Computed values

At the r2SCAN+SOC level, W3Si2 (#127) (-1% isotropic strain within the (001) plane) (remark: doubtful) shows a density of states within about 0.2 eV of the Fermi level of 0.449 states/eV per atom.